Calculated properties

Task: estimate the r2SCAN+rVV10 result for La$_2$SiO$_4$I$_2$ [P$\bar{1}$].
Answer: electron effective mass 12.00 m_0

Q: What does DFT (r2SCAN) give for Sc$_6$As$_2$P$_3$Se [C2/m]?
A: The 400–700 nm absorption cross section per volume of a sphere in water in the small-particle limit is 12 μm²/μm³ and the 700–1350 nm absorption cross section per volume of a sphere in water in the small-particle limit is 4.9 μm²/μm³.